At the r²SCAN+rVV10 level, monoclinic Mg2P2Se6 (#12) shows a monolayer thickness excluding van der Waals radii of 3.43 Å, a lattice strain on going from bulk to free-standing monolayer of 0.0 %, a bulk interlayer spacing of 6.82 Å and a minimum interatomic separation between neighbouring layers of 3.99 Å.

At the r²SCAN+rVV10 level, trigonal HgInSBr (#156) shows a monolayer thickness excluding van der Waals radii of 5.49 Å, a lattice strain on going from bulk to free-standing monolayer of -0.3 %, a bulk interlayer spacing of 8.53 Å and a minimum interatomic separation between neighbouring layers of 3.78 Å.

At the r²SCAN+rVV10 level, monoclinic PtV2S6 (#12) shows a monolayer thickness excluding van der Waals radii of 3.52 Å, a bulk interlayer spacing of 5.78 Å and a minimum interatomic separation between neighbouring layers of 3.36 Å.

According to r²SCAN+rVV10, trigonal MgSe2O6F2 (#147) has a monolayer thickness excluding van der Waals radii of 6.53 Å, a lattice strain on going from bulk to free-standing monolayer of -0.3 %, a bulk interlayer spacing of 6.78 Å and a minimum interatomic separation between neighbouring layers of 2.99 Å.

At the r²SCAN+rVV10 level, monoclinic AlSe2 (#12) shows a monolayer thickness excluding van der Waals radii of 3.25 Å, a lattice strain on going from bulk to free-standing monolayer of 0.0 %, a bulk interlayer spacing of 5.64 Å and a minimum interatomic separation between neighbouring layers of 3.35 Å.

At the r²SCAN+rVV10 level, BiAlS (C2/m) shows a monolayer thickness excluding van der Waals radii of 2.83 Å, a bulk interlayer spacing of 5.88 Å and a minimum interatomic separation between neighbouring layers of 3.89 Å.

According to r²SCAN+rVV10, monoclinic Y2OBr3 (#12) has a monolayer thickness excluding van der Waals radii of 5.74 Å, a bulk interlayer spacing of 7.99 Å and a minimum interatomic separation between neighbouring layers of 3.60 Å.

According to r²SCAN+rVV10, monoclinic Hg2BrF (#8) has a monolayer thickness excluding van der Waals radii of 2.62 Å, a bulk interlayer spacing of 4.44 Å and a minimum interatomic separation between neighbouring layers of 3.08 Å.

According to r²SCAN+rVV10, triclinic NbS2F2 (#2) has a monolayer thickness excluding van der Waals radii of 4.07 Å, a bulk interlayer spacing of 5.99 Å and a minimum interatomic separation between neighbouring layers of 3.16 Å.

According to r²SCAN+rVV10, monoclinic TiVSe4 (#12) has a monolayer thickness excluding van der Waals radii of 3.11 Å, a bulk interlayer spacing of 6.10 Å and a minimum interatomic separation between neighbouring layers of 3.61 Å.

According to r²SCAN+rVV10, orthorhombic uranyl hydroxide (#61) has a monolayer thickness excluding van der Waals radii of 3.24 Å, a bulk interlayer spacing of 4.92 Å and a minimum interatomic separation between neighbouring layers of 1.77 Å.

According to r²SCAN+rVV10, triclinic C16H11Cl4CsO6 (#2) has a monolayer thickness excluding van der Waals radii of 14.14 Å, a bulk interlayer spacing of 14.50 Å and a minimum interatomic separation between neighbouring layers of 2.72 Å.

According to r²SCAN+rVV10, rhombohedral Mg2In2S5 (#160) has a monolayer thickness excluding van der Waals radii of 12.62 Å, a lattice strain on going from bulk to free-standing monolayer of -1.6 %, a bulk interlayer spacing of 14.64 Å and a minimum interatomic separation between neighbouring layers of 3.05 Å.

According to r²SCAN+rVV10, orthorhombic molybdenum difluoride dioxide (#63) has a monolayer thickness excluding van der Waals radii of 3.54 Å, a bulk interlayer spacing of 4.09 Å and a minimum interatomic separation between neighbouring layers of 2.80 Å.

At the r²SCAN+rVV10 level, CaTc2O8 (P-3m1) shows a monolayer thickness excluding van der Waals radii of 7.06 Å, a lattice strain on going from bulk to free-standing monolayer of -2.0 %, a bulk interlayer spacing of 4.94 Å and a minimum interatomic separation between neighbouring layers of 3.16 Å.

According to r²SCAN+rVV10, monoclinic LiAlP2S6 (#15) has a monolayer thickness excluding van der Waals radii of 2.98 Å, a lattice strain on going from bulk to free-standing monolayer of 0.0 %, a bulk interlayer spacing of 5.87 Å and a minimum interatomic separation between neighbouring layers of 3.64 Å.

At the r²SCAN+rVV10 level, monoclinic tritin tetroxide (#14) shows a monolayer thickness excluding van der Waals radii of 5.29 Å, a bulk interlayer spacing of 8.11 Å and a minimum interatomic separation between neighbouring layers of 3.72 Å.

At the r²SCAN+rVV10 level, CaHg3Br8 (R-3m) shows a monolayer thickness excluding van der Waals radii of 3.24 Å, a lattice strain on going from bulk to free-standing monolayer of -0.2 %, a bulk interlayer spacing of 6.31 Å and a minimum interatomic separation between neighbouring layers of 3.85 Å.

At the r²SCAN+rVV10 level, Cd(HSO4)2 (P21/c) shows a monolayer thickness excluding van der Waals radii of 5.68 Å, a bulk interlayer spacing of 6.39 Å and a minimum interatomic separation between neighbouring layers of 1.56 Å.

At the r²SCAN+rVV10 level, monoclinic Ti2NbTe6 (#12) shows a monolayer thickness excluding van der Waals radii of 3.56 Å, a lattice strain on going from bulk to free-standing monolayer of 0.0 %, a bulk interlayer spacing of 6.96 Å and a minimum interatomic separation between neighbouring layers of 4.01 Å.

According to r²SCAN+rVV10, orthorhombic PdGeS3 (#36) has a monolayer thickness excluding van der Waals radii of 8.39 Å, a bulk interlayer spacing of 10.36 Å and a minimum interatomic separation between neighbouring layers of 3.64 Å.

At the r²SCAN+rVV10 level, orthorhombic La2C (#64) shows a monolayer thickness excluding van der Waals radii of 2.90 Å, a bulk interlayer spacing of 6.88 Å and a minimum interatomic separation between neighbouring layers of 4.39 Å.

At the r²SCAN+rVV10 level, Ba2NiIrSi2 (P-4m2) shows a monolayer thickness excluding van der Waals radii of 5.88 Å, a lattice strain on going from bulk to free-standing monolayer of 0.0 %, a bulk interlayer spacing of 10.19 Å and a minimum interatomic separation between neighbouring layers of 5.03 Å.

According to r²SCAN+rVV10, orthorhombic Nb2AsS10 (#18) has a monolayer thickness excluding van der Waals radii of 8.63 Å, a bulk interlayer spacing of 7.20 Å and a minimum interatomic separation between neighbouring layers of 3.12 Å.